- BaLiAgGa [P21/m], 2/2 SL: r²SCAN average distance d_avg from Li to the 6 nearest atoms 2.741 angstrom, average distance d_avg from Ag to the 6 nearest atoms 2.744 angstrom